Calculated properties

gaseous IrH, name: iridium monohydride by binary-encounter-Bethe (BEB) theory on Hartree-Fock orbitals with an ωB97M-V threshold (remark: not checked against measurements) => total electron-impact ionization cross section at 10 eV 0.218 Å²
gaseous RhH2Cl, name: chlorodihydridorhodium by binary-encounter-Bethe (BEB) theory on G0W0 levels//ωB97X-D3(BJ) (remark: not checked against measurements; a species has a lower, rearranged form) => total electron-impact ionization cross section at 10 eV 0.0908 Å², total electron-impact ionization cross section at 12 eV 0.647 Å², total electron-impact ionization cross section at 15 eV 2.30 Å², total electron-impact ionization cross section at 20 eV 4.90 Å², total electron-impact ionization cross section at 30 eV 8.11 Å², total electron-impact ionization cross section at 50 eV 10.5 Å²
gaseous AlMe3(OH2), name: aquatrimethylaluminium by binary-encounter-Bethe (BEB) theory on G0W0 levels//ωB97X-D3(BJ) (remark: not checked against measurements) => total electron-impact ionization cross section at 10 eV 0.153 Å², total electron-impact ionization cross section at 12 eV 0.812 Å², total electron-impact ionization cross section at 15 eV 2.77 Å², total electron-impact ionization cross section at 20 eV 6.53 Å², total electron-impact ionization cross section at 30 eV 11.7 Å², total electron-impact ionization cross section at 50 eV 15.5 Å²
gaseous CuCl(NH2), name: amidochlorocopper by binary-encounter-Bethe (BEB) theory on Hartree-Fock orbitals with an ωB97M-V threshold (remark: not checked against measurements; its ionization threshold is unsure) => total electron-impact ionization cross section at 10 eV 0.0357 Å²